Calculated properties

Interstitial Fe in wurtzite ZnO (P63mc) (charge +3, 5 unpaired electrons) was studied in HSE, where its d(Fe–Zn) to the closest Zn atom equals 2.61 Å and its spring constant for stretching between iron and the closest zinc atom equals 4.7 eV/Å².